RPBE on r2SCAN geometries predicts that one impact of a neutral 35 eV Ar atom on structurally rearranged model of a-Si3N4 with F and NH species (normal incidence, b(H) = 1.77 Å and b(N) = 1.30 Å, with H 0.7 Å above the top and N at it, Ts = 0 K) (remark: not checked against measurements; a longer run might end differently; one trajectory, not a mean; a learned potential made the glass) has a lasting energy change (of the relaxed slab and whatever left it, at rest, over the untouched slab and the free projectile) of 0.59 eV.
r2SCAN+rVV10 gives a top Cu atom (originally bonded to 4 Cl) carrying 1 OH (the surface has 1 Cl fewer) on (001) CuCl2 (surface unit cell of 1.67 nm²) (remark: a lower magnetic state may exist) a Bader charge of the Cu atom of 1.07 e, a total Bader charge of the ligands of -0.56 e, an outward displacement of the Cu atom of -0.12 Å, a length of the Cu atom's shortest bond to the surface of 2.28 Å and a number of the Cu atom's remaining bonds to the surface of 3.
DD-r2SCAN predicts that a cobalt substitutional on aluminum (Co_Al) in α-Al2O3 (R-3c) (spin-polarized, total moment 3 μB at charge state -1 and 2 μB at charge state -2) has a transition level above valence band (-1/-2) of 8.11 eV and a transition level below conduction band (-1/-2) of 2.04 eV.
harmonic transition-state theory on RPBE//rev-vdW-DF2 gives the reaction Ir(MeCp)(cod)* → Ir(cod)* + (MeCp)* on Ir(211) precovered with 7.7 CO per nm² (1.82 nm² cell, cod: 1,5-cyclooctadiene) (remark: no saddle, and the path may rise further; may be too fast, as any rise to the separated fragments isn't counted) a log10 of the reaction probability per collision from the gas (300 °C, if the layer doesn't block it) of -55.5.
DFT (r2SCAN) gives an osmium substitutional on gallium (Os_Ga) in cubic AsGa (spin-polarized, total moment 1 μB at charge state 0 and 2 μB at charge state -1) (remark: the spin is unsure; one charge would lose its carrier to a band; such values missed their lab check) a relaxation energy (charge 0, from the geometry of charge -1) of 0.14 eV, a Huang Rhys factor (charge 0, from the geometry of charge -1) of 9.7, an effective phonon energy (charge 0, along the 0/-1 configuration coordinate) of 13 meV, a relaxation energy (charge -1, from the geometry of charge 0) of 0.13 eV, a Huang Rhys factor (charge -1, from the geometry of charge 0) of 9.4 and an effective phonon energy (charge -1, along the 0/-1 configuration coordinate) of 13 meV.
DFT (r2SCAN) predicts that substitutional silicon complexed with substitutional indium (Si_Ge–In_Ge) in alpha-Ge (at the measured lattice, charge -1, C3v symmetry, atom: the defect's Si, with 3 Ge and 1 In as neighbours) has a single-atom (Einstein) wavenumber (stiffest axis, with all other atoms held) of 353 cm-1, a single-atom (Einstein) wavenumber (middle axis, with all other atoms held) of 352 cm-1 and a single-atom (Einstein) wavenumber (softest axis, with all other atoms held) of 352 cm-1.
HSE06-D3(BJ)//r2SCAN+rVV10 with a ωB97M-V cluster correction gives the reaction O-Zr(C5H5)(NMe2)2* + H2O2 → O-Zr(C5H5)(NMe2)(OOH)* + HNMe2 (co-reactant's ligand exchange; following O-H* + ZrCp(NMe2)3 → O-Zr(C5H5)(NMe2)2* + HNMe2; the grafted Zr is bonded to one O of the surface) on (101) surface of α-cristobalite SiO2 with 4.9 Q³ silanols per nm² (1.63 nm² surface cell) (remark: r2SCAN+rVV10 missed its lab check on barriers; a barrierless path may exist; a lower path may exist) an activation barrier (from the adsorbed state) of 0.03 eV, a transition-state energy (relative to the separated reactants) of -0.30 eV, a reverse barrier (from the adsorbed products) of 1.02 eV and an overall barrier (largest rise from any state to a later one, desorption included) of 0.64 eV.
DFT (LDA) predicts that layered hexagonal (held flat) GaN with Zn on 8.33% of the cation sites and Ge on 8.33% of the cation sites (stress-free, one quasi-random Ga40Zn4Ge4N48 cell) (remark: not checked against measurements) has a lattice constant a of 3.279 Å and a lattice constant c of 4.668 Å.
DD-PBE0 on HSE06 geometries gives a hydrogen interstitial defect complexed with a vacant phosphorus site (H_i–Va_P) in zincblende GaP (F-43m) (charge +1, spin 1/2, about Cs symmetry, nucleus: Ga with 3 P at 2.31 to 2.32 Å, 4.03 Å from the atom with the most spin, mean of 2 alike) (remark: this charge is never the stable one; the isotropic part lacks core polarization) an isotropic ⁶⁹Ga hyperfine coupling a of 61.2 MHz and an axial ⁶⁹Ga hyperfine coupling b (A∥ = a + 2b) of 17.0 MHz.
PBEsol on r2SCAN geometries gives vacancy-mediated migration of manganese in W (Pm-3n) (substitutional on the W site, paired with V_W) a magnetic moment of Mn (at the transition state) of 0 μB.
r2SCAN+rVV10//rev-vdW-DF2 predicts that the dissociation of adsorbed Ta(CH3O)4(NH2) to adsorbed Ta(CH3O)4 and NH2 on N-terminated ε-TaN(10-11) (remark: the same calculation in rev-vdW-DF2 missed its lab check; a bond is so stretched that an adsorbate may be little more than its pieces) has an activation barrier from the adsorbed reactant of 0.70 eV.
PBEsol on r2SCAN geometries predicts that vacancy-mediated migration of niobium in Si3Ti5 (P6_3/mcm) (substitutional on the Ti site, paired with V_Ti) (remark: not checked against measurements) has a solute-vacancy binding energy (positive if they attract) of 0.03 eV.
PW6B95-D3(BJ)//ωB97X-D3(BJ) predicts that SiH3N(CH3)2 + CH3CH(CH3)OH → SiH3OCH(CH3)2 + HN(CH3)2 (gas-phase protonolysis) has a reaction enthalpy at 298 K of -41.1 kJ/mol.
DFT (r2SCAN) predicts that Rh at the Σ5 (310)[001] symmetric tilt grain boundary in fcc Cu (substituting on the most open Cu site, one solute atom per 0.81 nm²) (remark: this method missed its lab check) has a segregation energy from a substitutional site in bulk Cu (negative if bound) of -0.26 eV.
DFT (r2SCAN) gives Mo on the Si site at the (113) twin boundary in C54 TiSi2 (substituting on the most compressed Si site, one solute atom per 0.72 nm², with a the shortest axis and c the longest) (remark: not checked against measurements) a segregation energy from a substitutional site in bulk TiSi2 (negative if bound) of -0.31 eV.
harmonic transition-state theory on RPBE//rev-vdW-DF2 gives the reaction SiH3CH3* → CH3* + SiH3* on Si-terminated CoSi2(111) precovered with 5.4 CH3 per nm² (1.12 nm² surface supercell) (remark: the surface itself rearranges; the reactant is unbound in this method, so this means little) a log10 of the forward rate constant in s⁻¹ (200 °C) of -12.2, a log10 of the forward rate constant in s⁻¹ (300 °C) of -8.1 and a log10 of the forward rate constant in s⁻¹ (400 °C) of -5.3.
DFT (r2SCAN) predicts that an O atom (bonded to 3 In and 1 Zn; 3.81 Å from the defect) at interstitial H (charge -1; as a hydroxyl; nearest metals Zn at 2.3 Å, In at 2.5 Å, Zn at 2.5 Å, In at 2.7 Å and In at 3.0 Å) in amorphous In-Ga-Zn oxide (In:Ga:Zn = 3:1:1) (remark: not checked against measurements; a learned potential made the glass; metals trap two of the electrons, and in HSE06 such forms are almost never as stable as charge +1; without the cell's charged background, about 0.2 eV higher per unit of positive charge; with the core hole its sign may differ) has an initial-state O 1s binding-energy shift (relative to its element's mean in the defect-free film) of 0.17 eV and an initial-state O 1s binding-energy shift (relative to the same atom without the defect) of -0.20 eV.
LAK on r2SCAN+rVV10 geometries predicts that γ-InSe (R3m) with Ge on 6.25% of the In sites (1.1×10²¹ cm⁻³) (bulk layered crystal, periodic array of neutral dopants, site beside 3 Se and 1 In (in its layer's upper half, along z), at the undoped r2SCAN+rVV10 lattice, site symmetry 3m, no spin-orbit coupling) (remark: not checked against measurements; another form is close in energy, and other methods may prefer it; its carriers are neither clearly free nor bound) has a magnetic moment per dopant of 0.58 μB, a magnetic moment on Ge of 0.10 μB and a magnetic moment on Ge's neighbors of 0.24 μB.
r2SCAN+rVV10 gives Hf0.5Zr0.5O2 (Pca2₁) (film orientation (011), biaxial strain +2%, one Hf16Zr16O64 SQS, switching path: uniform, polar ↔ spacer layer swap) a mean travel of the anions relative to the cations of 0.537 Å and an effective charge of an anion over its travel of -1.93 e.
DFT (r2SCAN) predicts that an O atom (bonded to 4 Zn; 3.46 Å from the defect) at an O vacancy with one H 2.4 Å away (charge -1; as H on metal; the missing O was bonded to 2 In and 2 Zn; the metals nearest to the vacant site are In at 1.8 Å, Zn at 2.2 Å, In at 2.4 Å, Zn at 2.4 Å and Zn at 3.5 Å) in a-InZnO (In:Zn = 1:2) (remark: such values missed their lab check; a learned potential made the glass; it may ionize in a larger cell; metals trap two of the electrons, and in HSE06 such forms are almost never as stable as charge +1) has a quadrupole coupling C_Q of ¹⁷O of 1.97 MHz and a field-gradient asymmetry η of 0.23.
r2SCAN+rVV10 predicts that interstitial O near the interface of amorphous HfO2 on monolayer WS2 (3.7 Å into the amorphous HfO2 from interface 2, bonded to 2 Hf at charge 0, bonded to 4 Hf at charge -2, Fermi level at the VBM of monolayer WS2, against O2 molecules) (remark: one site in one model; the defect moves or rebonds away from this site; not checked against measurements) has a formation energy (charge 0) of 0.49 eV.
HISS predicts that a Ga vacancy near the interface of Al2O3 on In0.5Ga0.5As(110) (5.0 Å into the In0.5Ga0.5As from interface 1, the upper (110) face of In0.5Ga0.5As against Al2O3, at a site bonded to 4 As) (remark: one site in one model; a metastable level in HSE06; not converged with the cell's size; the same calculation in HSE06 missed its lab check) has a transition level above valence band of In0.5Ga0.5As (-1/-2) of 0.21 eV.
ωB97X-D3(BJ) predicts that the gas-phase protolysis GaF3 + HBr → GaBrF2 + HF has a reaction entropy at 298 K and 1 bar of 6.3 J/(mol K) and a zero-point contribution to the reaction enthalpy of 5.3 kJ/mol.
r2SCAN on HSE06 geometries predicts that a hydrogen interstitial defect complexed with a boron substitutional on indium (H_i–B_In) in cubic InP (F-43m) (charge 0, spin 1/2, about C3v symmetry, nucleus: H with 1 B at 1.27 Å, part of the defect, 1.94 Å from the atom with the most spin) (remark: this charge is never the stable one) has an isotropic ¹H hyperfine coupling a of 68.2 MHz, an axial ¹H hyperfine coupling b (A∥ = a + 2b) of 23.8 MHz and a net spin on the atom (in its Voronoi cell) of 0.123 electrons.
TASK on r2SCAN geometries predicts that anatase-phase TiO2 (space group I41/amd) with 1.56% of the Ti atoms replaced by Hf (4.6×10²⁰ cm⁻³) (periodically doped with neutral impurities, r2SCAN cell parameters from before doping, excluding SOC) (remark: not checked against measurements) has a shift of the valence band edge on doping (aligned at the host's cores) of -0.004 eV, a spectral weight kept by the valence band edge of 100 %, a share of the valence band edge on Hf of 0.1 %, a shift of the conduction band edge on doping (aligned at the host's cores) of 0.015 eV, a spectral weight kept by the conduction band edge of 99 % and a share of the conduction band edge on Hf of 0.2 %.
LAK on r2SCAN geometries predicts that an O atom (bonded to 4 Zn at 1.88 to 2.01 Å) in a-InZnO (In:Zn = 1:5) (quenched sample no. 4, free of defects) (remark: such values missed their lab check; a learned potential made the glass) has a quadrupole coupling C_Q of ¹⁷O of 1.12 MHz.
PBEsol (partly with r2SCAN force constants) + T-matrix and Boltzmann transport predicts that Nb on In's site in ZnInGaO4 (R3m) (ordered model, charge +2, no free-carrier scattering, 1e20 defects/cm³) (remark: the same calculation in r2SCAN missed its lab check on dopants that give free carriers; the defect's scattering is probably a little low; the change in the bonds probably reaches beyond the atoms calculated; the real, disordered material conducts heat much less well) has a mean phonon-defect scattering rate (1 THz) of 0.50 ns⁻¹, a mean phonon-defect scattering rate (1.5 THz) of 3.8 ns⁻¹ and a mean phonon-defect scattering rate (2 THz) of 60 ns⁻¹.
PBEsol on r2SCAN geometries predicts that vacancy-mediated migration of germanium in CW (P-6m2) (substitutional on the C site, paired with V_C) (remark: the same calculation in r2SCAN missed its lab check) has an activation energy of diffusion at a fixed vacancy concentration of 3.32 eV.
DFT (LDA) predicts that ZB AlN containing 25% calcium and 25% germanium (cation basis) (σ = 0, single SQS configuration, Al24Ca12Ge12N48) (remark: not checked against measurements) has a lattice constant a of 4.559 Å.
BEEF-vdW on rev-vdW-DF2 geometries gives an ordered monolayer of the phosphonic acid C11H25O3P (R-PO(OH)2 → RPO3H* + ½ H2, R = undecyl) on bare Ni(111) (4.81 molecules per nm², 1 per cell) (remark: not checked against measurements; uncertain by about 0.2 μB) a change in the ferromagnetic slab's spin moment on coating of 0.2 μB per molecule.
DFT (PBEsol) gives the band of the up-and-down vibration of H bonded to three Ru (one mode per cell) at the reacting site after the step SiHMe3 → SiMe3* + H* on Ru(0001) with no preadsorbed species (1.0 nm² supercell) (remark: not checked against measurements; the product may have lower forms) an infrared intensity (per cell, field normal to the surface) of 0.1 km/mol.
HSE06 ΔSCF on r2SCAN geometries gives an iridium substitutional on gallium (Ir_Ga) in beta-Ga2O3 (charge 0, on the Ga site with 6 O at 1.94 to 2.07 Å, atom: O with 3 Ga at 1.88 to 2.06 Å and 1 Ir at 2.08 Å, 2.1 Å from the defect) (remark: such values missed their lab check) a core-level O 1s binding-energy shift (relative to the same site in the perfect crystal) of 0.27 eV and a core-level O 1s binding-energy shift (relative to the mean over O's sites in the perfect crystal) of 0.37 eV.